Calculated properties

rVV10 gives TiHfTaSe6 in P3m1 a DOS near EF (about ±0.4 eV) of 0.382 states/eV per atom.
PBEsol gives a neutral Ti-on-Sb antisite (Ti_Sb) (next to 10 Ti) in Sb5 Ti10 Zn1 in C2, #5 (32-atom cell) (remark: doubtful: the average over energy may be far from the value at the Fermi level itself, and can even change the other way) a DOS near EF (about ±0.4 eV) of 0.977 states/eV per atom.
PBEsol predicts that Sn substituting for Al (site 3 of 3) in Ca2Ag4Al5 in Fmmm (1 in 15) has a DOS near EF (about ±0.4 eV) of 0.325 states/eV per atom.
HSE06 predicts that Cd incorporated on the Bi sublattice (Cd_Bi) in Bi3 Zr4 in I-43d, #220 (1 in 12) has a DOS near EF (about ±0.4 eV) of 0.545 states/eV per atom.
r2SCAN gives Sn incorporated on the Si sublattice (Sn_Si) in Ni6 Sb1 Si1 in P4/mmm, #123 (1 in 4) a DOS near EF (about ±0.4 eV) of 0.631 states/eV per atom.
r2SCAN+SOC predicts that C3 Ru2 Ta2 in P-1, #2 has a DOS near EF (about ±0.4 eV) of 0.371 states/eV per atom.
PBEsol predicts that a neutral Ni vacancy defect (Vac_Ni) in Ni1 Pd3 Se4 in P42/m, #84 (32-atom cell) (remark: doubtful: the average over energy may be far from the value at the Fermi level itself, and can even change the other way) has a DOS near EF (about ±0.4 eV) of 0.428 states/eV per atom.
SOGGA gives Cr in Pm-3n, #223 a DOS near EF (about ±0.4 eV) of 0.835 states/eV per atom.